Task: estimate the PBE0 result for LiAgSbNbO6 (R3).
Answer: calculated lowest direct band-gap energy E_dir 3.756 eV